Calculated properties

| Crystal | Space group | Case | Functional | Remark | Result |
|---|---|---|---|---|---|
| BaMo2F8 | Immm | Cu_i[0], 33-atom cell, from the pure elements | PBEsol | not the ground state | formation energy 3.54 eV |
| Sr2Rh4InAs3 | P-4m2 | V_Rh[0] (site 1 of 3), 30-atom cell | r²SCAN+D3(BJ) | - | DOS near EF (about ±0.4 eV) 0.521 states/eV per atom |
| V2TiO5 | Cmcm | (010) surface plane, 9.6 Å film | HSE12 | - | VBM depth below vacuum 6.20 eV |
| MoIr2Rh | Cmcm | Ni_Rh, 1 in 8 | r2SCAN | - | lattice parameter along the a axis 5.487 Å; lattice constant b 9.463 Å; lattice parameter c 4.367 Å; average distance from the impurity site to the 12 nearest atoms 2.698 Å; volume change per atom -0.555 % |
| Pt3S2Se2Te2 | Cm | neutral Te vacancy (site 2 of 2), 36-atom cell, from the pure elements | r²SCAN+D3(BJ) | - | formation energy 2.04 eV |
| ordered W1.5Mo1.5Al | Pmm2 | - | r²SCAN+SOC | - | DOS near EF (about ±0.4 eV) 0.403 states/eV per atom |
| RuZnSn4 | I4/mcm | V_Zn[0], 24-atom cell, from the pure elements | r²SCAN+SOC | doubtful: it includes the strain energy of another functional's geometry | formation energy -0.09 eV |
| Sn2HgBi2 | P4/mbm | - | vdW-DF-cx | - | DOS near EF (about ±0.2 eV) 0.483 states/eV per atom |
| Ru3Co5 | Cmm2 | V_Co[0] (next to 6 Co and 6 Ru), 32-atom cell, Ru-rich | PBEsol | - | formation energy 2.24 eV |
| FrLuSe2 | R-3m | (11-20) surface plane, 6.2 Å film | HSE06 | - | electron affinity 2.05 eV |
| Cd3Hg3S2Te4 | Pm | V_Te[0] (site 2 of 4), 24-atom cell, from the pure elements | r²SCAN+rVV10 | - | formation energy 1.64 eV |
| VCr6 | C2/m | - | PBEsol | - | mean atomic volume 11.4 Å3/atom |